First-principles data

When GdPd2Ge in Pnma is calculated with DFT (r2SCAN), the 4s orbital population per Ge atom (occupied states) is 1.3, the occupied Ge 4s band center relative to the Fermi level is -9.36 eV, the 4p orbital population per Ge atom (occupied states) is 3.0 and the occupied Ge 4p band center relative to the Fermi level is -3.44 eV.
We ran r²SCAN+rVV10 on BaAgInBi2 in I-4m2 and found that its 5p orbital population per Ba atom (occupied states) is 6.0, its occupied Ba 5p band center relative to the Fermi level is -14.61 eV, its 4d orbital population per Ag atom (occupied states) is 9.9, its occupied Ag 4d band center relative to the Fermi level is -4.90 eV, its 5s orbital population per In atom (occupied states) is 1.2 and its occupied In 5s band center relative to the Fermi level is -5.95 eV.